cubic Cu (copper) in Fm-3m, complex of an interstitial N atom and a substitutional S_Cu defect, 108-site supercell, pair distance 3.36 Å, no shared host neighbors, N coordinated to 6 Cu / r²SCAN (remark: not checked against measurements) / E_b (positive if bound) 0.181 eV